First-principles data

According to r2SCAN, Y₃MgIn₂ in No. 65 has a plasma energy (a) of 3.3 eV, a plasma energy (b) of 2.2 eV and a plasma energy (c) of 3.5 eV.